First-principles data

crystal, case, method, remark, log10[uptake rate on Ru(0001) / uptake rate on TiO2] at 150 °C, log10[uptake rate on Ru(0001) / uptake rate on TiO2] at 250 °C
bare Ru(0001) vs. a-TiO2 (4.1 OH/nm²), "initial uptake of tricarbonyl(trimethylenemethane)ruthenium after the inhibitor 3-hexyne (100 Pa; a full layer wherever it stays), precursor at 10 Pa", transition-state theory on rev-vdW-DF2//r2SCAN+rVV10 (no better than guessing on published processes), "this method missed its lab check on sticking probabilities; first steps on ideal surfaces, not a film's selectivity; one patch of a glass that a learned potential made; this approach missed its lab check on selectivity; uptake on Ru(0001) is rough; uptake on TiO2 is rough", -15.3, -11.8